Simulation summary

crystal  space group  case  method  remark  highest optical phonon frequency at Γ [cm-1]
LiSr<sub>2</sub>AgO<sub>4</sub> (lithium strontium silver oxide)  P4/mmm  +1.5% uniaxial strain along [001]  AM05  without LO-TO splitting  572
PbZr<sub>2</sub>GeS<sub>6</sub>Se<sub>2</sub>  Cm  +0.5% biaxial strain in the (100) plane  rVV10  without LO-TO splitting  494
CsCdP (cesium cadmium phosphide)  P6<sub>3</sub>/mmc  -  r2SCAN meta-GGA  without LO-TO splitting  264
double perovskite strontium aluminum tantalate  -  -  HSE06 hybrid DFT  without LO-TO splitting  880